DFT results

According to HSE06 (partly with r2SCAN force constants) + T-matrix and Boltzmann transport, Sb_Ga in β-gallia [No. 12] (octahedral Ga position, charge q = 0, defect density 1e20 cm⁻³) (remark: the same calculation in r2SCAN missed its lab check; the longest shear waves are probably too slow) has a mean phonon-defect scattering rate (1 THz) of 0.69 ns⁻¹. According to HSE06 (partly with r2SCAN force constants) + T-matrix and Boltzmann transport, Mg on C's site in 3C-SiC [F-43m] (charge +4, Mg relaxed off the site, like an interstitial beside a vacancy, no free-carrier scattering, 1e20 defects/cm³) (remark: the same calculation in r2SCAN missed its lab check on dopants that give free carriers; the defect's scattering is probably a little low; from a small supercell, whose images affect the defect strongly) has a mean phonon-defect scattering rate (2 THz) of 1.1 ns⁻¹, a mean phonon-defect scattering rate (3 THz) of 13 ns⁻¹, a mean phonon-defect scattering rate (4 THz) of 400 ns⁻¹, a mean phonon-defect scattering rate (6 THz) of 81 ns⁻¹, a mean phonon-defect scattering rate (8 THz) of 170 ns⁻¹ and a mean phonon-defect scattering rate (12 THz) of 180 ns⁻¹.